First-principles data

CsRbHfF6 (P3m1, trigonal), +3% uniaxial strain along [11-20], other dimensions held / GGA-PBE / energy relative to the unstrained cell: 1.779 meV/atom / uniaxial stress, positive in tension: 0.892 GPa
MoSeTe, two-dimensional (2D) nanosheet, +4.5% biaxial strain in its plane / RPBE / energy relative to the unstrained cell: 43.71 meV/atom / mean in-plane stress, positive in tension: 3.981 N/m
FeB-type MnB (Pnma), -1% uniaxial strain along [100] / PET-OMat-S (machine-learned potential) / energy relative to the unstrained cell: 0.798 meV/atom / uniaxial stress, positive in tension: -3.080 GPa
bilayer Ruddlesden-Popper Sr3Mo2O7, -1% biaxial strain in the (001) plane / GGA-PBE (remark: doubtful) / energy relative to the unstrained cell: 2.884 meV/atom
SrAgBi (P6_3/mmc, hexagonal), +1.12% shear strain between [11-20] and [0001] / DFT-LDA / energy relative to the unstrained cell: 0.289 meV/atom / shear stress: 0.297 GPa
ordered Ge0.125Si0.875 (Amm2, orthorhombic), +1% uniaxial strain along [001] / GGA-PBEsol / energy relative to the unstrained cell: 0.743 meV/atom / uniaxial stress, positive in tension: 1.186 GPa
K2PdC2 (P-3m1, trigonal), -0.75% biaxial strain in the (10-10) plane / GGA-PBE / energy relative to the unstrained cell: 1.308 meV/atom / mean in-plane stress, positive in tension: -1.108 GPa
InHF2 (P4/mmm, tetragonal), -2.4% biaxial strain in the (001) plane, other dimensions held / PET-OMAD-S+D3(BJ) (machine-learned potential) / energy relative to the unstrained cell: 16.53 meV/atom / mean in-plane stress, positive in tension: -7.290 GPa
ZnRuP2 (R3m, rhombohedral), +2.4% biaxial strain in the (0001) plane / PET-OMat-S (machine-learned potential) / energy relative to the unstrained cell: 8.000 meV/atom / mean in-plane stress, positive in tension: 3.028 GPa
Ti4C3N (R-3m, rhombohedral), +1.5% biaxial strain in the (0001) plane, other dimensions held / GFN1-xTB (tight binding) / energy relative to the unstrained cell: 8.373 meV/atom / mean in-plane stress, positive in tension: 8.501 GPa
C (carbon), two-dimensional (2D) nanosheet, -1.6% biaxial strain in its plane / SCC-DFTB+LJ (tight binding) / energy relative to the unstrained cell: 24.42 meV/atom / mean in-plane stress, positive in tension: -9.556 N/m
MgZn2O3 (Cm, monoclinic), +1.6% biaxial strain in the (001) plane, other dimensions held / PET-OMat-S (machine-learned potential) / energy relative to the unstrained cell: 5.575 meV/atom / mean in-plane stress, positive in tension: 4.366 GPa
WS2 (tungsten disulfide), two-dimensional (2D) nanosheet, +0.5% uniaxial strain in its plane, at right angles to a shortest lattice vector / GGA-PBE / energy relative to the unstrained cell: 0.325 meV/atom / uniaxial stress, positive in tension: 0.707 N/m
dhcp silver, +1.5% uniaxial strain along [1-100] / EAM (force field) / energy relative to the unstrained cell: 0.972 meV/atom / uniaxial stress, positive in tension: 1.223 GPa
ZnMn3O7 (R-3), -1% biaxial strain in the (0001) plane / MACE-MPA-0 (machine-learned potential) / energy relative to the unstrained cell: 2.465 meV/atom / mean in-plane stress, positive in tension: -3.484 GPa
NbWAsP3 (Cm, monoclinic), -1.2% biaxial strain in the (001) plane / PET-OMAD-S (machine-learned potential) / energy relative to the unstrained cell: 4.391 meV/atom / mean in-plane stress, positive in tension: -3.765 GPa